Simulation summary

Within a hydrogen-like model (on r²SCAN+rVV10's band mass), interstitial hydrogen (Hᵢ) in ZnBe₄PoTe₄ (space group R3m) (remark: a hydrogen-like estimate) is found to have an acceptor level above the VBM of 0.08 eV and a trap depth of the deepest defect level, relative to the nearest band edge of 0.08 eV.

CdTiO3 (space group Pnma) was studied in r2SCAN, where its magnetization M equals 0.00 μB per atom.

Ba₂HgTe₂ (space group P4/nmm) was studied in G₀W₀@r²SCAN (with r²SCAN's spin-orbit coupling added), where its theoretical direct bandgap Eg,dir (G0W0 with SOC) equals 2.27 eV and its lowest direct bandgap relative to the fundamental bandgap (one-shot GW with spin-orbit interaction) equals 0.50 eV.

Sr₈Bi₃SbTe₂ (space group C2) was studied in HSE06, where its theoretical electronic band gap equals 1.68 eV.

Within r2SCAN, Na2LiYIn2S6 (space group C2/m) is found to have a calculated density of 3.73 g/cm^3, a decomposition energy ΔEd (compound minus competing phases) of 42 meV atom⁻¹ and an E_coh per atom of 3.95 eV/atom.

Fe₂Zn (space group C2/m) was studied in r2SCAN, where its bulk modulus B0 equals 139 GPa.

Rh₃Pt₄As₄P₁₀ (space group P2₁/c) was studied in r2SCAN, where its calculated density equals 8.35 g/cm^3, its decomposition energy ΔEd (compound minus competing phases) equals 51 meV atom⁻¹, its E_coh per atom equals 4.68 eV/atom and its total density of states (TDOS) at EF equals 0.23 per eV per atom.

CsKAgNbS₄ (space group Fdd2) was studied in r²SCAN+rVV10, where its cell volume per atom equals 42.3 A^3/atom.

Within r²SCAN+U, wolframite-type MnMoO4 (space group P2/c) is found to have a bulk modulus B0 of 129 GPa.

Th2HfC2Se2 (space group I41/acd) was studied in r2SCAN, where its calculated density equals 9.37 g/cm^3, its decomposition energy ΔEd (compound minus competing phases) equals 138 meV atom⁻¹, its E_coh per atom equals 6.78 eV/atom and its total density of states (TDOS) at EF equals 0.02 per eV per atom.

Within r2SCAN, the (213̄1) facet of ScMo₂N₃ (space group R32) is found to have an E_surf of 2.73 J m⁻².

V₃Ni₁₀Ga (space group C2/m) was studied in r2SCAN, where its elastic shear modulus equals 94 GPa and its E equals 248 GPa.